Simulation summary

Within optB88-vdW//rev-vdW-DF2, SiHCl$_{3}$(a) → SiCl$_{3}$(a) + H(a) on Si-terminated Mo$_{3}$Si(110) predosed to a coverage of 14.8 F atoms/nm² (simulation cell of 1.35 nm² in the surface plane) (remark: the same calculation in rev-vdW-DF2 missed its lab check on clean surfaces' barriers; the layer has a lower arrangement that the search missed; the surface itself rearranges; counts from the reactant's rearranged layer; the top may be too high, as its layer is in a higher form than the reactant's; may include a further rebuilding of the surface; the barrier may be too low, as DFT didn't follow the whole path; it binds differently on the clean surface; the clean surface's value is doubtful) is found to have an energy of the transition state less that on the clean surface, both relative to the gas of 1.66 eV. the reaction Rh(C2H4)2(acac)* → Rh(C2H4)(acac)* + C2H4* on Rh(111) precovered with 1.3 acac per nm² (1.57 nm² cell, acac: acetylacetonate) was studied in r2SCAN+rVV10//rev-vdW-DF2 (remark: the same calculation in rev-vdW-DF2 missed its lab check on clean surfaces' barriers; DFT didn't follow the whole path; the slab's lower magnetic state isn't used; the clean surface's value is doubtful; it binds differently on the clean surface), where its energy of the transition state less that on the clean surface, both relative to the gas equals 0.43 eV. the reaction RuCl4* + Zn* → RuCl3* + ZnCl* on Ru(0001) precovered with 15.7 Zn per nm² (1.02 nm² cell) was studied in optB88-vdW//rev-vdW-DF2 (remark: the same calculation in rev-vdW-DF2 missed its lab check on clean surfaces' barriers; the path's real top is probably higher; the clean surface's value is doubtful; the barrier may be too low, as DFT didn't follow the whole path; only an estimate, as no saddle converged), where its energy of the transition state less that on the clean surface, both relative to the gas equals 2.79 eV.